rev-vdW-DF2//r2SCAN+rVV10 gives the etch step *RuO + *Cl → RuOCl(g) (the Ru is an adatom, and takes Cl from the terrace) on Ru(0001) with 1.0 Cl per nm² on its terrace (1.01 nm² cell) (remark: not checked against measurements; a higher saddle may lie on the way) a reaction barrier of 0.43 eV and a reverse reaction barrier with the products still adsorbed of 0.46 eV.
r2SCAN+rVV10 predicts that the reaction N-[C4H8O]* + Ru(EtCp)(dmpd) → N-Ru(EtCp)* + [C4H8O]dmpd* (Ru(EtCp)(dmpd) = (2,4-dimethylpentadienyl)(ethylcyclopentadienyl)ruthenium) at a full inhibitor layer of butanal (bound by butanal → C4H8O*; 0.9 per nm²) on amorphous Si₃N₄ with 4.3 NH₂ and 4.3 NH per 100 Å² of surface (1.16 nm² cell) (remark: not checked against measurements; crowded by its periodic images; from a constrained structure, not a true saddle; its edge-sharing tetrahedra may be unusually reactive; one patch of a glass that a learned potential made; the slab has a lower form) has a transition-state energy relative to the adsorbed state of 6.51 eV.
r2SCAN+rVV10 gives the reaction O-H* + TiCl4 → O-TiCl3* + HCl (first ligand exchange) on hydroxylated alpha-Al₂O₃ (0001) surface with 15.3 bridging OH groups per square nanometre (1.37 nm² cell) (remark: this method missed its lab check on barriers) an Ea (relative to an intermediate) of 0.64 eV, a transition state energy with respect to the isolated reactants of -0.79 eV, a reverse barrier from an intermediate of 0.68 eV and an overall reaction barrier, maximum energy rise from any state to a subsequent state, including product desorption of 1.19 eV.
HSE06-D3(BJ)//r2SCAN+rVV10 gives the reaction Cl* + H* → HCl(g) (recombinative desorption) with one atom from each of two neighbouring top atoms that aren't dimerised (SiH-Cl and SiH-H) on Si(001)-2×1, otherwise covered with H, at −3.0% in-plane strain (2.22 nm² cell) (remark: r2SCAN+rVV10 missed its lab check on barriers; a lower path may exist) an energy barrier of 2.11 eV and a reverse activation barrier measured from the adsorbed final state of 1.42 eV.
rev-vdW-DF2//r2SCAN+rVV10 predicts that the reaction [C4H9S]* + Mo(NtBu)2(NMe2)2 → NMe2* + [C4H9S]Mo(NtBu)2(NMe2) (Mo(NtBu)2(NMe2)2 = bis(tert-butylimido)bis(dimethylamido)molybdenum) at a full inhibitor layer of butanethiol (bound by BuSH → C4H9S* + ½ H2; 5.9 per nm²), less one molecule per cell, on Mo (110), bare (1.54 nm² cell) (remark: not checked against measurements; an inhibitor lifts off the surface, over an unknown barrier; from a constrained structure, not a true saddle; its electronic state is in doubt) has a transition-state energy relative to the adsorbed state of 6.42 eV.
rev-vdW-DF2//r2SCAN+rVV10 predicts that the reaction NH2* + H* → NH3(g) (recombinative desorption) at an adatom and the nearest rest atom (N-H and Al-NH2) on otherwise H-covered AlN(0001)-2×2 with N adatoms (1.00 nm² cell) (remark: r2SCAN+rVV10 missed its lab check on barriers) has an energy barrier of 1.95 eV, an E(TS) − E(adsorbed products) of 0.16 eV and an effective barrier with desorption included (largest climb from any state to a later one along the reaction path) of 3.52 eV.
rev-vdW-DF2//r2SCAN+rVV10 gives the etch step (*CH2)(*O)2SiF + HCl(g) → (*O)2SiClF + *CH3 (HCl breaking the Si-C back bond; CH2 in place of one of the site's O neighbours) on α-cristobalite SiO₂(101) with 4.9 ≡Si-OH per nm² (one OH per surface Si bearing it) (1.63 nm² cell) (remark: r2SCAN+rVV10 missed its lab check on barriers) an intrinsic barrier from the adsorbed state of 2.33 eV, a TS energy relative to separated reactants of 1.89 eV and a reverse activation barrier, Ea,rev of 1.49 eV.
HSE06-D3(BJ)//r2SCAN+rVV10 predicts that the reaction SiH4(g) → SiH3* + H* (dissociative adsorption) at the two atoms of one dimer (bare Si and bare Si) on Si₀.₂₅Ge₀.₇₅(001)-(2×1), clean surface (2.51 nm² cell) (remark: r2SCAN+rVV10 missed its lab check on barriers; one random arrangement of the alloy) has a forward reaction barrier from the adsorbed state of 0.25 eV, a transition state energy with respect to the isolated reactants of -0.17 eV, a barrier for the reverse reaction of 2.08 eV and a ΔE‡_overall, largest rise from any state to a subsequent one of 0.25 eV.